Calculated properties

| compound | symmetry | system | method | remark | result |
|---|---|---|---|---|---|
| WMoS2Se2 | - | sheet, +0.75% biaxial strain in its plane | HSE06@PBE | - | electron affinity 3.58 eV |
| Ag2Cu2OS | Cmm2 | uniaxially strained by -2% along [100] | B3LYP | - | calculated minimum vertical band gap 2.192 eV |
| InGaAlSb3 | P3m1 | - | PET-MAD-S 1.6 (machine-learned potential) | - | ΔE_f -0.22 eV per atom |
| La4CuAlO8 | C2/m | - | MACE-MPA-0 (machine-learned potential) | - | V/N 13.9 Å3/atom |
| AuAl5S8 | F-43m | - | PBE+D4 | - | K_0 96 GPa |
| Ba2FeTaO6 | P4/mmm | -1.5% uniaxial strain along [110] | DFT (PBEsol) | not the ground state | calculated bandgap 0.00 eV |
| HfZr5N6 | P2/m | under biaxial strain of -1.2% in the (001) plane | r2SCAN meta-GGA | - | electronic DOS in a window of about ±0.4 eV centered on the Fermi energy 0.296 states/eV per atom |
| Ag2SnCl6 | Fm-3m | at the lattice parameters of K2SnCl6 | DFT (PBEsol) | - | ⟨d_NN⟩ 2.677 Å; mean Ag-site bond distance (CN = 12) 3.507 Å |